low-density amorphous InGaZnO4 (5.24 g/cm³), O atom (neighbours Ga at 1.81 Å (which has 4 O), Zn at 1.93 Å (4 O), Zn at 1.95 Å (4 O)), quenched structure 5, no defects, broadening of 1 eV, energy axis shifted so the ZnO peak matches experiment
functional: r2SCAN with a full core hole
remark: such values missed their lab check; a learned potential made the glass
O K-edge absorption threshold (taken at a cross-section of 0.25 Mb): 532.20 eV
absorption-weighted mean photon energy ⟨E⟩ at the O K edge from 528 to 548 eV: 538.85 eV
energy of the 1st of 3 peaks in the oxygen K-edge X-ray absorption spectrum: 533.9 eV
O K-edge NEXAFS peak energy (2nd peak out of 3): 536.6 eV
energy position of peak 3 of 3 in the O K-edge absorption spectrum: 538.6 eV

amorphous Ga-Zn oxide (Ga:Zn = 2:1), O atom (neighbours Ga at 1.77 Å (which has 4 O), Ga at 1.85 Å (3 O), Zn at 2.20 Å (5 O); 3.14 Å from the defect) at an O vacancy (charge 0; the missing O was bonded to 2 Ga and 2 Zn; nearest metals Ga at 1.6 Å, Ga at 1.8 Å, Zn at 2.5 Å, Zn at 2.6 Å and Zn at 2.8 Å), 1 eV broadening, energy scale calibrated to ZnO's measured peak
functional: r2SCAN with a full core hole
remark: such values missed their lab check; a learned potential made the glass
O K-edge absorption threshold (taken at a cross-section of 0.25 Mb): 531.55 eV
absorption-weighted mean photon energy ⟨E⟩ at the O K edge from 528 to 548 eV: 538.92 eV
energy of the 1st of 4 peaks in the oxygen K-edge X-ray absorption spectrum: 533.9 eV
O K-edge NEXAFS peak energy (2nd peak out of 4): 535.8 eV
energy position of peak 3 of 4 in the O K-edge absorption spectrum: 538.2 eV
energy of the 4th of 4 peaks in the oxygen K-edge X-ray absorption spectrum: 546.6 eV

amorphous oxide of In and Ga in the atomic ratio 1:2, O atom (neighbours Ga at 1.82 Å (which has 4 O), In at 2.06 Å (5 O), In at 2.12 Å (6 O)), quenched structure 6, no defects, broadening of 1 eV, energy axis shifted so the ZnO peak matches experiment
functional: r2SCAN with a full core hole
remark: such values missed their lab check; a learned potential made the glass
O K-edge absorption threshold (taken at a cross-section of 0.25 Mb): 532.19 eV
absorption-weighted mean photon energy ⟨E⟩ at the O K edge from 528 to 548 eV: 538.44 eV
energy of the 1st of 2 peaks in the oxygen K-edge X-ray absorption spectrum: 535.3 eV
O K-edge NEXAFS peak energy (2nd peak out of 2): 536.9 eV